Relaxed structures from a DFT study of Cu(P(CH3)3)(acac) adsorbed on Al-terminated θ-CuAl2(001) precovered with 1.6 acac per nm²

They can include metastable forms and reference structures, such as a clean host or a free molecule. Learned potentials proposed many of the starting structures, and made any amorphous part.

A slab (Al80C23Cu31H37O8P), relaxed in rev-vdW-DF2 with the first 60 atoms held:
180
Lattice="13.5152 0 0 0 13.5152 0 0 0 27.5" pbc="T T F"
Al 2.275 0.068 6
Al 5.474 0.428 6
Al 13.447 2.275 6
Al 3.131 2.635 6
Al 7.681 2.771 6
Al 10.88 3.131 6
Al 5.338 4.978 6
Al 8.537 5.338 6
Al 13.087 5.474 6
Al 2.771 5.834 6
Al 10.744 7.681 6
Al 0.428 8.041 6
Al 4.978 8.177 6
Al 8.177 8.537 6
Al 2.635 10.384 6
Al 5.834 10.744 6
Al 10.384 10.88 6
Al 0.068 11.24 6
Al 8.041 13.087 6
Al 11.24 13.447 6
Cu 0 0 7.218
Cu 9.461 1.352 7.218
Cu 5.406 2.703 7.218
Cu 1.352 4.055 7.218
Cu 10.812 5.406 7.218
Cu 6.758 6.758 7.218
Cu 2.703 8.109 7.218
Cu 12.164 9.461 7.218
Cu 8.109 10.812 7.218
Cu 4.055 12.164 7.218
Al 3.987 0.924 8.435
Al 7.186 1.284 8.435
Al 11.736 1.419 8.435
Al 1.419 1.779 8.435
Al 9.393 3.627 8.435
Al 12.591 3.987 8.435
Al 3.627 4.122 8.435
Al 6.826 4.482 8.435
Al 1.284 6.33 8.435
Al 4.482 6.69 8.435
Al 9.033 6.826 8.435
Al 12.232 7.186 8.435
Al 6.69 9.033 8.435
Al 9.889 9.393 8.435
Al 0.924 9.529 8.435
Al 4.122 9.889 8.435
Al 12.096 11.736 8.435
Al 1.779 12.096 8.435
Al 6.33 12.232 8.435
Al 9.529 12.591 8.435
Cu 0 0 9.653
Cu 9.461 1.352 9.653
Cu 5.406 2.703 9.653
Cu 1.352 4.055 9.653
Cu 10.812 5.406 9.653
Cu 6.758 6.758 9.653
Cu 2.703 8.109 9.653
Cu 12.164 9.461 9.653
Cu 8.109 10.812 9.653
Cu 4.055 12.164 9.653
Al 3.126 2.551 10.688
Al 8.235 8.512 10.728
Al 11.241 13.411 10.745
Al 13.377 2.289 10.836
Al 7.727 2.761 10.834
Al 5.303 4.968 10.84
Al 8.577 5.339 10.841
Al 13.111 5.487 10.753
Al 10.774 7.666 10.8
Al 0.438 8.005 10.751
Al 2.57 10.405 10.811
Al 5.851 10.741 10.802
Al 10.424 10.87 10.828
Al 2.27 0.016 10.866
Al 5.474 0.402 10.91
Al 2.768 5.826 10.915
Al 4.993 8.123 10.898
Al 0.038 11.26 10.926
Al 8.017 13.081 10.861
Al 10.792 3.162 10.968
Cu 9.484 1.301 12.117
Cu 5.505 2.644 12.122
Cu 1.336 4.035 12.097
Cu 10.835 5.438 12.074
Cu 12.206 9.446 12.122
Cu 8.181 10.835 12.107
Cu 4.028 12.181 12.148
Cu 0.043 13.503 12.146
Cu 6.747 6.696 12.184
Cu 2.772 8.04 12.181
Al 7.048 4.413 12.944
Al 1.692 1.763 12.953
Al 3.668 3.969 13.024
Al 12.442 7.112 13.006
Al 9.914 9.139 12.994
Al 0.995 9.464 13.019
Al 4.272 9.87 12.959
Al 9.788 12.507 13.037
Al 11.762 1.333 13.059
Al 12.614 4.163 13.139
Al 7.29 1.137 13.23
Al 7.211 8.855 13.186
Al 4.185 0.948 13.402
Al 1.379 6.221 13.388
Al 9.073 6.531 13.43
Al 6.259 11.713 13.378
Al 12.241 11.684 13.428
Al 1.906 12.331 13.442
Al 4.652 6.885 13.544
Al 9.209 3.189 13.821
O 12.029 2.769 14.23
O 3.862 5.328 14.304
O 1.212 10.788 14.311
O 6.532 13.297 14.322
O 7.898 2.036 14.778
Cu 5.77 9.682 14.916
O 1.928 13.354 14.933
C 2.553 5.637 15.006
C 13.428 11.126 15.047
C 5.356 0.422 15.052
C 10.811 3.164 15.116
O 9.36 5.814 15.083
H 2.004 3.524 15.151
O 4.705 7.78 15.166
H 12.871 9.014 15.167
H 4.353 12.036 15.469
H 10.544 1.052 15.65
C 6.936 2.338 15.732
H 9.292 9.742 15.714
C 5.807 1.606 15.829
C 2.153 4.404 15.798
C 11.189 4.444 15.772
C 10.503 5.621 15.759
C 13.025 9.885 15.825
C 2.656 6.803 15.908
H 11.044 7.69 15.861
C 0.999 13.269 15.913
H 7.439 4.418 15.968
C 3.597 7.764 15.978
C 0.09 12.268 15.977
C 4.777 12.902 16.001
C 10.74 2.027 16.132
H 1.2 4.589 16.319
H 12.073 10.072 16.348
H 8.78 11.357 16.265
H 0.806 1.838 16.362
H 12.075 4.407 16.424
H 3.553 9.879 16.369
C 10.982 6.817 16.533
H 7.817 7.361 16.477
C 8.812 10.292 16.539
H 5.087 1.93 16.587
C 7.243 3.525 16.588
H 2.921 4.156 16.555
H 1.805 6.9 16.589
H 0.276 9.626 16.579
H 3.962 13.351 16.585
H 11.688 1.951 16.695
H 5.557 12.549 16.697
H 9.925 2.206 16.847
P 7.105 9.669 16.767
H 12.883 12.298 16.797
C 1.043 0.894 16.883
C 3.499 8.919 16.921
H 11.966 6.647 16.991
H 8.149 3.362 17.195
H 2.053 1.01 17.31
H 6.405 3.742 17.262
H 10.259 7.074 17.324
C 7.349 7.929 17.295
H 6.373 7.471 17.507
H 2.55 8.9 17.474
H 9.402 10.164 17.46
H 0.326 0.757 17.703
H 4.321 8.91 17.654
H 7.986 7.874 18.192
H 6.749 11.598 18.212
C 6.659 10.512 18.343
H 5.628 10.284 18.64
H 7.345 10.192 19.143

A slab (Al80C23Cu31H37O8P), relaxed in rev-vdW-DF2 with the first 60 atoms held:
180
Lattice="13.5152 0 0 0 13.5152 0 0 0 27.5" pbc="T T F"
Al 2.275 0.068 6
Al 5.474 0.428 6
Al 13.447 2.275 6
Al 3.131 2.635 6
Al 7.681 2.771 6
Al 10.88 3.131 6
Al 5.338 4.978 6
Al 8.537 5.338 6
Al 13.087 5.474 6
Al 2.771 5.834 6
Al 10.744 7.681 6
Al 0.428 8.041 6
Al 4.978 8.177 6
Al 8.177 8.537 6
Al 2.635 10.384 6
Al 5.834 10.744 6
Al 10.384 10.88 6
Al 0.068 11.24 6
Al 8.041 13.087 6
Al 11.24 13.447 6
Cu 0 0 7.218
Cu 9.461 1.352 7.218
Cu 5.406 2.703 7.218
Cu 1.352 4.055 7.218
Cu 10.812 5.406 7.218
Cu 6.758 6.758 7.218
Cu 2.703 8.109 7.218
Cu 12.164 9.461 7.218
Cu 8.109 10.812 7.218
Cu 4.055 12.164 7.218
Al 3.987 0.924 8.435
Al 7.186 1.284 8.435
Al 11.736 1.419 8.435
Al 1.419 1.779 8.435
Al 9.393 3.627 8.435
Al 12.591 3.987 8.435
Al 3.627 4.122 8.435
Al 6.826 4.482 8.435
Al 1.284 6.33 8.435
Al 4.482 6.69 8.435
Al 9.033 6.826 8.435
Al 12.232 7.186 8.435
Al 6.69 9.033 8.435
Al 9.889 9.393 8.435
Al 0.924 9.529 8.435
Al 4.122 9.889 8.435
Al 12.096 11.736 8.435
Al 1.779 12.096 8.435
Al 6.33 12.232 8.435
Al 9.529 12.591 8.435
Cu 0 0 9.653
Cu 9.461 1.352 9.653
Cu 5.406 2.703 9.653
Cu 1.352 4.055 9.653
Cu 10.812 5.406 9.653
Cu 6.758 6.758 9.653
Cu 2.703 8.109 9.653
Cu 12.164 9.461 9.653
Cu 8.109 10.812 9.653
Cu 4.055 12.164 9.653
Al 3.128 2.572 10.711
Al 0.428 7.971 10.71
Al 8.272 8.496 10.711
Al 11.237 13.415 10.727
Al 13.414 2.276 10.844
Al 5.303 4.97 10.837
Al 8.558 5.295 10.756
Al 10.792 7.63 10.844
Al 2.563 10.396 10.823
Al 5.847 10.745 10.781
Al 10.423 10.884 10.812
Al 2.276 0.029 10.867
Al 5.459 0.424 10.93
Al 7.712 2.732 10.875
Al 10.863 3.126 10.926
Al 13.103 5.41 10.882
Al 2.765 5.831 10.907
Al 4.985 8.131 10.877
Al 0.041 11.242 10.922
Al 7.999 13.109 10.854
Cu 9.466 1.328 12.124
Cu 5.505 2.677 12.135
Cu 1.348 4.041 12.13
Cu 6.715 6.714 12.138
Cu 12.176 9.452 12.105
Cu 8.181 10.879 12.099
Cu 4.016 12.191 12.14
Cu 0.052 13.477 12.129
Cu 10.881 5.34 12.151
Cu 2.797 8.071 12.165
Al 11.775 1.277 13.046
Al 1.676 1.758 12.985
Al 3.69 4.009 13.035
Al 7.103 4.453 12.987
Al 12.487 7.153 12.992
Al 7.016 8.961 13.024
Al 9.879 9.213 13.018
Al 4.269 9.905 12.959
Al 9.788 12.546 12.999
Al 9.041 6.647 13.143
Al 0.94 9.34 13.072
Al 6.257 11.844 13.309
Al 4.158 0.956 13.4
Al 7.316 1.287 13.357
Al 12.738 4.15 13.432
Al 1.452 6.285 13.398
Al 12.219 11.675 13.408
Al 1.874 12.247 13.416
Al 9.541 3.541 13.498
Al 4.676 6.949 13.551
O 12.041 2.619 14.293
O 3.917 5.384 14.29
O 1.161 10.719 14.312
O 6.522 13.368 14.347
O 7.622 2.268 14.847
Cu 5.782 9.732 14.917
O 1.894 13.301 14.886
O 12.864 5.119 14.952
C 2.613 5.664 15.018
C 13.378 11.097 15.035
C 5.277 0.405 15.062
C 10.772 2.958 15.079
H 10.179 0.851 15.226
H 2.147 3.532 15.18
O 4.742 7.825 15.185
H 12.738 9.009 15.177
H 4.401 11.938 15.397
H 9.079 10.992 15.506
C 6.668 2.424 15.798
C 2.286 4.419 15.822
C 12.929 9.88 15.825
C 5.608 1.589 15.899
C 10.428 1.708 15.875
C 11.937 5.065 15.937
C 2.69 6.842 15.905
C 0.049 12.252 15.948
C 0.957 13.251 15.862
C 10.993 4.098 16.004
C 3.617 7.818 15.975
H 8.743 8.136 15.989
C 4.737 12.823 15.962
H 6.896 4.539 16.078
H 0.718 1.831 16.236
H 3.451 9.939 16.269
H 11.986 10.108 16.348
H 1.349 4.562 16.377
H 11.897 7.157 16.404
H 8.097 12.18 16.395
H 11.281 1.426 16.519
H 9.548 1.893 16.507
H 3.103 4.205 16.537
C 8.547 11.178 16.453
H 3.865 13.196 16.516
H 1.822 6.938 16.564
H 0.171 9.598 16.581
H 4.871 1.804 16.678
C 6.876 3.614 16.684
P 7.235 9.919 16.664
H 5.51 12.516 16.689
C 0.988 0.913 16.788
H 10.28 4.149 16.831
H 12.836 12.305 16.762
C 12.039 6.191 16.921
C 8.173 8.362 16.904
C 3.475 9.007 16.869
H 7.466 7.537 17.079
H 1.999 1.068 17.197
H 7.849 3.554 17.201
H 9.265 11.14 17.288
H 6.079 3.702 17.434
H 13.04 6.22 17.381
H 2.544 8.959 17.449
H 0.281 0.792 17.62
H 4.318 9.086 17.571
H 11.286 6.101 17.715
H 8.866 8.445 17.756
C 6.66 10.263 18.379
H 6.04 11.169 18.405
H 6.064 9.419 18.751
H 7.528 10.401 19.041

A slab (Al80C23Cu31H37O8P), relaxed in rev-vdW-DF2 with the first 60 atoms held:
180
Lattice="13.5152 0 0 0 13.5152 0 0 0 27.5" pbc="T T F"
Al 2.275 0.068 6
Al 5.474 0.428 6
Al 13.447 2.275 6
Al 3.131 2.635 6
Al 7.681 2.771 6
Al 10.88 3.131 6
Al 5.338 4.978 6
Al 8.537 5.338 6
Al 13.087 5.474 6
Al 2.771 5.834 6
Al 10.744 7.681 6
Al 0.428 8.041 6
Al 4.978 8.177 6
Al 8.177 8.537 6
Al 2.635 10.384 6
Al 5.834 10.744 6
Al 10.384 10.88 6
Al 0.068 11.24 6
Al 8.041 13.087 6
Al 11.24 13.447 6
Cu 0 0 7.218
Cu 9.461 1.352 7.218
Cu 5.406 2.703 7.218
Cu 1.352 4.055 7.218
Cu 10.812 5.406 7.218
Cu 6.758 6.758 7.218
Cu 2.703 8.109 7.218
Cu 12.164 9.461 7.218
Cu 8.109 10.812 7.218
Cu 4.055 12.164 7.218
Al 3.987 0.924 8.435
Al 7.186 1.284 8.435
Al 11.736 1.419 8.435
Al 1.419 1.779 8.435
Al 9.393 3.627 8.435
Al 12.591 3.987 8.435
Al 3.627 4.122 8.435
Al 6.826 4.482 8.435
Al 1.284 6.33 8.435
Al 4.482 6.69 8.435
Al 9.033 6.826 8.435
Al 12.232 7.186 8.435
Al 6.69 9.033 8.435
Al 9.889 9.393 8.435
Al 0.924 9.529 8.435
Al 4.122 9.889 8.435
Al 12.096 11.736 8.435
Al 1.779 12.096 8.435
Al 6.33 12.232 8.435
Al 9.529 12.591 8.435
Cu 0 0 9.653
Cu 9.461 1.352 9.653
Cu 5.406 2.703 9.653
Cu 1.352 4.055 9.653
Cu 10.812 5.406 9.653
Cu 6.758 6.758 9.653
Cu 2.703 8.109 9.653
Cu 12.164 9.461 9.653
Cu 8.109 10.812 9.653
Cu 4.055 12.164 9.653
Al 3.124 2.562 10.702
Al 0.426 7.97 10.711
Al 8.264 8.504 10.716
Al 11.242 13.407 10.725
Al 13.393 2.282 10.838
Al 8.566 5.303 10.756
Al 10.797 7.653 10.836
Al 2.559 10.395 10.816
Al 5.843 10.748 10.79
Al 10.423 10.883 10.789
Al 7.991 13.099 10.84
Al 2.271 0.023 10.869
Al 5.449 0.423 10.927
Al 7.723 2.747 10.86
Al 5.312 4.965 10.856
Al 13.092 5.416 10.882
Al 2.769 5.823 10.903
Al 4.987 8.136 10.876
Al 0.042 11.247 10.924
Al 10.819 3.151 10.978
Cu 9.479 1.293 12.105
Cu 5.527 2.68 12.146
Cu 1.325 4.039 12.13
Cu 10.857 5.383 12.141
Cu 6.716 6.722 12.144
Cu 12.189 9.456 12.104
Cu 8.164 10.878 12.09
Cu 4.011 12.188 12.145
Cu 0.053 13.478 12.139
Cu 2.792 8.058 12.16
Al 11.777 1.312 13.017
Al 1.679 1.761 12.975
Al 3.679 3.997 13.028
Al 7.173 4.485 12.975
Al 12.469 7.154 13.006
Al 9.908 9.316 13.037
Al 4.241 9.888 12.962
Al 9.801 12.51 12.99
Al 9.076 6.776 13.092
Al 7.062 8.946 13.06
Al 0.946 9.339 13.069
Al 7.268 1.122 13.218
Al 6.22 11.74 13.344
Al 4.168 0.966 13.414
Al 12.681 4.178 13.43
Al 1.438 6.281 13.383
Al 12.236 11.668 13.421
Al 1.879 12.25 13.425
Al 4.666 6.928 13.546
Al 9.241 3.101 13.854
O 12.027 2.632 14.291
O 3.897 5.368 14.291
O 1.174 10.711 14.314
O 6.514 13.287 14.324
O 7.871 2.001 14.774
O 12.78 5.155 14.948
Cu 5.758 9.695 14.92
O 1.927 13.28 14.909
C 2.59 5.657 15.008
C 13.395 11.087 15.048
C 5.336 0.407 15.059
C 10.82 2.852 15.181
H 2.099 3.531 15.166
O 4.726 7.811 15.18
H 12.747 8.999 15.18
H 10.478 0.689 15.375
H 9.047 10.977 15.524
H 4.35 12.01 15.465
C 6.933 2.294 15.75
C 2.24 4.417 15.81
C 12.945 9.866 15.831
C 5.796 1.575 15.852
C 2.669 6.834 15.896
C 1.003 13.22 15.895
C 10.676 1.574 16.006
C 11.89 5.044 15.963
C 3.598 7.808 15.968
H 8.735 8.124 15.998
C 0.085 12.229 15.975
C 4.761 12.879 16.003
C 11.014 4.02 16.078
H 7.524 4.341 16.05
H 0.797 1.796 16.311
H 3.442 9.93 16.263
H 1.297 4.572 16.352
H 11.7 7.134 16.403
H 12.005 10.096 16.36
H 8.062 12.155 16.42
H 3.044 4.194 16.537
C 8.513 11.153 16.472
H 11.597 1.391 16.586
H 5.092 1.888 16.628
C 7.284 3.439 16.643
H 1.799 6.935 16.551
H 0.187 9.576 16.583
H 3.936 13.318 16.58
H 9.831 1.664 16.705
P 7.206 9.887 16.674
H 5.539 12.534 16.708
C 1.057 0.863 16.843
H 12.883 12.274 16.799
H 10.34 4.04 16.938
C 11.944 6.191 16.926
C 8.155 8.335 16.91
C 3.455 8.997 16.861
H 7.454 7.503 17.069
H 2.074 0.997 17.247
H 8.172 3.21 17.256
H 6.45 3.676 17.317
H 12.961 6.31 17.337
H 9.231 11.111 17.307
H 2.518 8.953 17.432
H 4.29 9.071 17.573
H 0.358 0.736 17.68
H 11.239 6.058 17.758
H 8.839 8.415 17.769
C 6.629 10.218 18.392
H 5.998 11.117 18.421
H 6.041 9.366 18.76
H 7.495 10.362 19.055

A slab (Al80C23Cu31H37O8P, net moment 0.5 μB), relaxed in rev-vdW-DF2 with the first 60 atoms held:
180
Lattice="13.5152 0 0 0 13.5152 0 0 0 27.5" pbc="T T F"
Al 2.275 0.068 6
Al 5.474 0.428 6
Al 13.447 2.275 6
Al 3.131 2.635 6
Al 7.681 2.771 6
Al 10.88 3.131 6
Al 5.338 4.978 6
Al 8.537 5.338 6
Al 13.087 5.474 6
Al 2.771 5.834 6
Al 10.744 7.681 6
Al 0.428 8.041 6
Al 4.978 8.177 6
Al 8.177 8.537 6
Al 2.635 10.384 6
Al 5.834 10.744 6
Al 10.384 10.88 6
Al 0.068 11.24 6
Al 8.041 13.087 6
Al 11.24 13.447 6
Cu 0 0 7.218
Cu 9.461 1.352 7.218
Cu 5.406 2.703 7.218
Cu 1.352 4.055 7.218
Cu 10.812 5.406 7.218
Cu 6.758 6.758 7.218
Cu 2.703 8.109 7.218
Cu 12.164 9.461 7.218
Cu 8.109 10.812 7.218
Cu 4.055 12.164 7.218
Al 3.987 0.924 8.435
Al 7.186 1.284 8.435
Al 11.736 1.419 8.435
Al 1.419 1.779 8.435
Al 9.393 3.627 8.435
Al 12.591 3.987 8.435
Al 3.627 4.122 8.435
Al 6.826 4.482 8.435
Al 1.284 6.33 8.435
Al 4.482 6.69 8.435
Al 9.033 6.826 8.435
Al 12.232 7.186 8.435
Al 6.69 9.033 8.435
Al 9.889 9.393 8.435
Al 0.924 9.529 8.435
Al 4.122 9.889 8.435
Al 12.096 11.736 8.435
Al 1.779 12.096 8.435
Al 6.33 12.232 8.435
Al 9.529 12.591 8.435
Cu 0 0 9.653
Cu 9.461 1.352 9.653
Cu 5.406 2.703 9.653
Cu 1.352 4.055 9.653
Cu 10.812 5.406 9.653
Cu 6.758 6.758 9.653
Cu 2.703 8.109 9.653
Cu 12.164 9.461 9.653
Cu 8.109 10.812 9.653
Cu 4.055 12.164 9.653
Al 5.543 0.419 10.741
Al 0.167 11.204 10.712
Al 13.423 2.318 10.782
Al 7.707 2.777 10.772
Al 10.86 3.146 10.849
Al 2.826 5.8 10.767
Al 10.681 7.666 10.802
Al 0.421 8.028 10.789
Al 5.021 8.171 10.804
Al 2.687 10.42 10.849
Al 5.849 10.72 10.825
Al 10.403 10.903 10.848
Al 11.255 13.389 10.824
Al 2.319 0.11 10.898
Al 3.149 2.66 10.92
Al 5.365 4.979 10.858
Al 8.511 5.322 10.857
Al 13.061 5.472 10.851
Al 8.131 8.529 10.886
Al 8.089 13.08 10.864
Cu 2.77 8.157 11.982
Cu 9.549 1.248 12.135
Cu 5.394 2.747 12.13
Cu 1.34 4.085 12.116
Cu 10.769 5.399 12.103
Cu 6.752 6.751 12.078
Cu 4.07 12.171 12.13
Cu 0.061 0.048 12.155
Cu 12.148 9.396 12.174
Cu 8.161 10.806 12.18
Al 11.869 1.623 12.928
Al 1.428 6.389 13.026
Al 9.838 9.165 12.961
Al 12.245 11.703 12.958
Al 6.395 12.336 13.004
Al 1.562 1.813 13.059
Al 4.502 6.621 13.132
Al 12.343 7.117 13.131
Al 0.964 9.614 13.078
Al 4.293 9.855 13.12
Al 7.285 1.505 13.172
Al 6.94 4.421 13.159
Al 4.55 0.779 13.314
Al 9.482 3.44 13.292
Al 1.817 12.131 13.291
Al 3.608 4.115 13.356
Al 12.769 4.41 13.374
Al 8.919 6.398 13.362
Al 6.766 8.939 13.364
Al 9.328 12.651 13.449
O 12.05 2.966 14.274
O 9.214 7.968 14.306
Cu 2.733 8.153 14.314
O 11.021 12.097 14.352
O 7.857 5.482 14.644
O 12.496 5.743 14.709
C 2.534 2.081 14.92
O 3.187 3.347 14.896
C 10.721 3.253 14.963
C 7.959 8.474 15.024
O 2.202 12.633 15.024
O 8.566 12.919 15.098
H 8.868 10.426 15.226
C 3.582 1.032 15.276
H 10.449 1.133 15.262
C 3.281 13.2 15.503
H 12.916 10.659 15.578
C 11.504 5.604 15.667
C 7.301 6.099 15.744
H 4.425 11.401 15.697
C 11.263 12.02 15.7
H 0.721 2.921 15.796
C 10.745 4.494 15.765
H 13.388 12.354 15.756
H 4.413 1.436 15.876
C 10.464 2.057 15.855
C 7.374 7.435 15.91
C 8.411 9.655 15.859
C 1.451 2.124 16.005
H 11.281 7.716 15.989
H 0.909 1.168 16.075
C 12.637 11.608 16.077
H 5.8 4.622 16.183
H 9.479 2.147 16.341
C 4.19 12.305 16.289
C 8.993 12.775 16.33
H 0.969 5.908 16.416
H 7.542 10.118 16.355
H 2.654 5.36 16.482
P 2.49 7.79 16.461
H 11.24 1.958 16.637
H 9.992 4.507 16.561
C 11.39 6.787 16.576
H 9.14 9.354 16.634
C 10.29 12.337 16.626
H 5.119 12.812 16.578
C 6.644 5.136 16.681
H 6.93 7.832 16.827
H 0.282 8.727 16.826
C 1.944 6.096 16.89
H 1.925 2.338 16.983
H 7.356 4.352 16.993
H 4.764 7.346 17.134
H 7.546 0.576 17.192
H 10.513 6.697 17.231
H 12.293 6.891 17.201
H 1.562 9.913 17.177
H 12.721 11.476 17.163
H 3.662 11.972 17.199
C 1.263 8.863 17.302
H 4.344 9.055 17.389
H 7.179 12.37 17.394
C 8.002 13.106 17.396
C 3.982 8.023 17.498
H 6.265 5.64 17.58
H 10.57 12.25 17.676
H 1.858 5.971 17.982
H 1.187 8.621 18.374
H 8.459 13.115 18.394
H 3.771 7.813 18.559

A slab (Al80C23Cu31H37O8P), relaxed in rev-vdW-DF2 with the first 60 atoms held:
180
Lattice="13.5152 0 0 0 13.5152 0 0 0 32.5" pbc="T T F"
Al 2.275 0.068 6
Al 5.474 0.428 6
Al 13.447 2.275 6
Al 3.131 2.635 6
Al 7.681 2.771 6
Al 10.88 3.131 6
Al 5.338 4.978 6
Al 8.537 5.338 6
Al 13.087 5.474 6
Al 2.771 5.834 6
Al 10.744 7.681 6
Al 0.428 8.041 6
Al 4.978 8.177 6
Al 8.177 8.537 6
Al 2.635 10.384 6
Al 5.834 10.744 6
Al 10.384 10.88 6
Al 0.068 11.24 6
Al 8.041 13.087 6
Al 11.24 13.447 6
Cu 0 0 7.218
Cu 9.461 1.352 7.218
Cu 5.406 2.703 7.218
Cu 1.352 4.055 7.218
Cu 10.812 5.406 7.218
Cu 6.758 6.758 7.218
Cu 2.703 8.109 7.218
Cu 12.164 9.461 7.218
Cu 8.109 10.812 7.218
Cu 4.055 12.164 7.218
Al 3.987 0.924 8.435
Al 7.186 1.284 8.435
Al 11.736 1.419 8.435
Al 1.419 1.779 8.435
Al 9.393 3.627 8.435
Al 12.591 3.987 8.435
Al 3.627 4.122 8.435
Al 6.826 4.482 8.435
Al 1.284 6.33 8.435
Al 4.482 6.69 8.435
Al 9.033 6.826 8.435
Al 12.232 7.186 8.435
Al 6.69 9.033 8.435
Al 9.889 9.393 8.435
Al 0.924 9.529 8.435
Al 4.122 9.889 8.435
Al 12.096 11.736 8.435
Al 1.779 12.096 8.435
Al 6.33 12.232 8.435
Al 9.529 12.591 8.435
Cu 0 0 9.653
Cu 9.461 1.352 9.653
Cu 5.406 2.703 9.653
Cu 1.352 4.055 9.653
Cu 10.812 5.406 9.653
Cu 6.758 6.758 9.653
Cu 2.703 8.109 9.653
Cu 12.164 9.461 9.653
Cu 8.109 10.812 9.653
Cu 4.055 12.164 9.653
Al 10.408 10.955 10.714
Al 2.299 0.087 10.759
Al 13.44 2.268 10.849
Al 7.702 2.785 10.752
Al 10.898 3.119 10.807
Al 5.312 4.986 10.806
Al 8.545 5.309 10.768
Al 2.784 5.829 10.787
Al 10.68 7.71 10.832
Al 0.408 7.97 10.756
Al 5.017 8.161 10.815
Al 2.571 10.439 10.784
Al 5.854 10.736 10.81
Al 5.441 0.438 10.923
Al 3.153 2.638 10.85
Al 13.085 5.42 10.854
Al 0.028 11.27 10.9
Al 8 13.1 10.851
Al 11.287 13.472 10.901
Al 8.099 8.563 10.962
Cu 0.036 0.005 12.086
Cu 10.811 5.427 12.147
Cu 6.77 6.722 12.079
Cu 2.727 8.088 12.128
Cu 12.196 9.456 12.121
Cu 8.084 10.806 12.12
Cu 4.087 12.165 12.138
Cu 9.513 1.296 12.181
Cu 5.369 2.703 12.158
Cu 1.372 4.033 12.152
Al 4.275 9.824 12.849
Al 7.23 1.342 13.028
Al 1.648 1.718 13.025
Al 6.927 4.444 13.028
Al 12.389 7.14 13.033
Al 0.993 9.582 12.964
Al 9.708 12.442 13.014
Al 9.421 3.596 13.116
Al 12.523 3.797 13.059
Al 3.703 4.433 13.057
Al 1.35 6.309 13.143
Al 8.988 6.767 13.1
Al 9.963 9.527 13.057
Al 1.898 12.405 13.25
Al 6.35 12.023 13.301
Al 11.77 1.272 13.395
Al 4.671 6.95 13.391
Al 12.206 11.716 13.428
Al 4.115 0.828 13.463
Al 6.619 9.24 14.022
O 9.377 8.198 14.239
O 1.275 10.93 14.228
O 6.667 0.088 14.28
O 5.596 7.72 14.92
O 6.231 11.003 14.88
O 12.063 0.415 14.977
C 13.513 11.39 14.987
C 5.417 0.429 15.066
C 8.216 8.614 15.15
H 6.02 2.51 15.342
H 12.987 9.316 15.448
H 9.184 10.528 15.586
C 13.194 0.285 15.686
C 0.398 12.642 15.686
H 0.267 2.345 15.775
H 5.39 5.148 15.785
C 6.433 7.018 15.763
C 5.751 1.627 15.946
C 7.728 7.4 15.863
C 5.36 11.481 15.85
C 5.004 12.785 15.901
C 13.194 10.27 15.964
C 8.821 9.627 16.112
H 4.248 9.681 16.224
H 1.269 12.586 16.353
C 0.095 1.498 16.463
C 5.799 5.888 16.496
H 12.291 10.534 16.538
H 6.588 1.394 16.629
H 4.872 1.9 16.552
H 8.384 6.874 16.569
H 9.667 9.184 16.67
H 0.509 10.105 16.677
H 4.299 13.05 16.695
H 8.065 9.962 16.838
C 4.847 10.427 16.775
H 1.012 1.318 17.04
H 12.801 1.807 17.144
H 4.948 6.249 17.096
H 6.522 5.388 17.154
H 5.681 9.88 17.248
H 4.225 10.859 17.568
H 2.346 12.223 18.36
H 12.965 12.072 18.534
H 2.198 0.372 19.014
H 12.997 0.211 19.213
C 2.345 12.827 19.277
C 13.014 12.655 19.464
H 3.32 12.705 19.77
H 12.136 12.408 20.076
P 1.019 12.212 20.395
H 3.835 6.538 20.687
O 2.576 8.882 21.147
Cu 1.167 10.235 21.117
H 0.956 0.983 21.296
C 3.698 6.885 21.723
C 1.037 13.485 21.719
C 2.481 7.781 21.791
H 4.595 7.467 21.988
O 13.394 9.19 22.166
H 1.971 13.406 22.293
H 3.621 6.014 22.385
H 0.198 13.308 22.405
C 1.361 7.349 22.525
C 0.146 8.047 22.669
H 11.686 7.228 22.821
H 1.441 6.387 23.03
C 12.548 7.419 23.478
H 12.849 6.479 23.957
H 12.213 8.13 24.248
